clean Pt(111), surface Pt atom (bonded to 9 Pt, and to O of the adsorbate; level with the adsorbate-free surface's top heavy atom) beside intact adsorbed hexafluoroacetylacetone (enol), coverage 0.94 per nm²
functional: RPBE ΔSCF on r²SCAN+rVV10 geometries
remark: its lab check passed, but had no case like this
core-level Pt 4f7/2 binding energy (from the Fermi level, calibrated to one measured line): 71.24 eV
core-level Pt 4f7/2 binding-energy shift (relative to the substrate's own line): 0.18 eV